{"compound": "amorphous SiBCN with 8% H (modelled as Si28B24N54C8H10)", "system": "reaction B-C + NH3 → B-NH2 + H-C of one molecule with one B-C bond, at one 1.62 Å bond picked as typical, with the attacked B bonded to 2 N and 1 C, and the leaving C to 3 B and 1 Si at angles of 104°, 113° and 133° to the bond", "method": "r²SCAN+rVV10", "remark": "not checked against measurements; the glass is a bond-switching model; other bonds change too; this glass's gap and easiest reactions may be those of defects", "pre-reactive complex energy relative to the separated reactants (free molecule and empty glass) [eV]": -0.89}